Compound & Space group & System & Method & Remark & Defect formation energy [eV] \\
\hline
AlZrTaO$_6$ & P4$_2$nm & neutral oxygen self-interstitial ($\mathrm{O_{i}}$), 36-atom cell, from the pure elements & GGA-PBEsol & - & 1.14 \\
K$_2$TiNbO$_6$ & P4mm & neutral potassium vacancy ($\mathrm{V_{K}}$) (site 1 of 2), 30-atom cell, from the pure elements & r2SCAN+D3(BJ)-ATM & doubtful: it includes the strain energy of another functional's geometry & 5.23 \\
V$_2$Mo$_2$Al$_3$ & R-3m & neutral molybdenum vacancy ($\mathrm{Vac_{Mo}}$), 28-atom cell, from the pure elements & GGA-PBEsol & - & 2.03 \\
Au14ZnIn & P4/mmm & neutral B interstitial, 32-atom cell, from the pure elements & r²SCAN & - & 1.86 \\
lead zirconate & P2$_1$/c & neutral oxygen vacancy ($\mathrm{V_{O}}$) (next to 3 Zr), 40-atom cell, from the pure elements & r2SCAN+rVV10 & - & 6.63 \\
BaPtAl6 & P4/mmm & neutral Pt-on-Al antisite (5-fold site), 32-atom cell, from the pure elements & r²SCAN & - & -1.98 \\
ordered ReO3-type FeZrF$_6$ & - & neutral iron vacancy ($\mathrm{V_{Fe}}$), 32-atom cell, from the pure elements & r2SCAN+rVV10 & doubtful: the run may have ended in a false, metastable or unconverged electronic or spin state & 1.83 \\
TiMnAl$_2$ & P4/mmm & neutral interstitial carbon ($\mathrm{C_{i}}$), 32-atom cell, from the pure elements & r²SCAN & - & -0.79 \\
Rb3As2 & C2/c & neutral H interstitial, 30-atom cell, As-rich & r²SCAN & - & -0.29 \\
LaCoIrGe$_2$ & I-4m2 & neutral antisite lanthanum on the iridium sublattice ($\mathrm{La_{Ir}}$), 25-atom cell, from the pure elements & N12 & doubtful: it includes the strain energy of another functional's geometry & 2.77 \\
NbMo$_2$Se$_2$Te$_4$ & P3m1 & neutral tellurium vacancy ($\mathrm{V_{Te}}$) (site 3 of 4), 36-atom cell, from the pure elements & PET-OMat-S (machine-learned potential) & doubtful: it includes the strain energy of another functional's geometry & 2.70 \\
InGa$_5$AlSb$_7$ & Cm & neutral aluminum self-interstitial ($\mathrm{Al_{i}}$), 28-atom cell, from the pure elements & GGA-PBEsol & doubtful & 1.75 \\
Ta$_4$NbV$_3$C$_4$ & P3m1 & neutral carbon self-interstitial ($\mathrm{C_{i}}$), 48-atom cell, from the pure elements & GGA-PBEsol & - & -0.82 \\
Zr8In2C3N3 & P-3m1 & neutral In vacancy, 48-atom cell, from the pure elements & GGA-PBEsol & - & 2.99 \\
Hf$_2$TaMoSi$_2$ & Pmc2$_1$ & neutral antisite molybdenum on the hafnium sublattice ($\mathrm{Mo_{Hf}}$) (9-fold site), 24-atom cell, from the pure elements & r2SCAN+SOC & - & 1.93 \\
Ti$_2$WMoTe$_8$ & P-6m2 & neutral antisite tellurium on the tungsten sublattice ($\mathrm{Te_{W}}$), 48-atom cell, from the pure elements & MACE-MPA-0 (machine-learned potential) & doubtful: it includes the strain energy of another functional's geometry & 1.82 \\
TiNb$_4$C$_4$ & I4/m & neutral antisite titanium on the niobium sublattice ($\mathrm{Ti_{Nb}}$), 36-atom cell, from the pure elements & r²SCAN & - & -0.74 \\
CaGe$_3$S$_4$ & Pm & neutral interstitial hydrogen ($\mathrm{H_{i}}$), 32-atom cell, from the pure elements & r2SCAN+rVV10 & doubtful: it includes the strain energy of another functional's geometry & 1.10 \\
Pd$_{12}$CuSn$_3$ & P4/mmm & neutral palladium vacancy ($\mathrm{V_{Pd}}$) (site 3 of 5), 32-atom cell, from the pure elements & HSE & doubtful: it includes the strain energy of another functional's geometry & 1.15 \\
CrCo$_7$ & P-6m2 & neutral cobalt vacancy ($\mathrm{V_{Co}}$) (site 3 of 3), 24-atom cell, Co-rich & GGA-PBEsol & doubtful & 2.22 \\
La$_6$P$_5$S & C2/m & neutral phosphorus vacancy ($\mathrm{V_{P}}$) (site 3 of 3), 36-atom cell, from the pure elements & SG4 & doubtful: it includes the strain energy of another functional's geometry & 3.35 \\
Hf$_2$Ta$_3$VC$_6$ & C2/m & neutral interstitial boron ($\mathrm{B_{i}}$), 36-atom cell, from the pure elements & r2SCAN+rVV10+SOC & doubtful: it includes the strain energy of another functional's geometry & 2.43 \\
NpOS & P4/nmm & neutral neptunium vacancy ($\mathrm{V_{Np}}$), 24-atom cell, from the pure elements & r²SCAN & - & 8.44 \\
Ta$_3$CSe$_3$ & - & neutral tantalum vacancy ($\mathrm{V_{Ta}}$) in a sheet, 28-atom cell, from the pure elements & r2SCAN+D3(BJ) & - & 3.79 \\